Calculated properties

MnWN2 in P63/mmc by optPBE-vdW -> density of states within about 0.4 eV of the Fermi energy 0.443 states/eV per atom, spin polarization near EF -6.47 %, highest spin moment of any atom 2.277 μ_B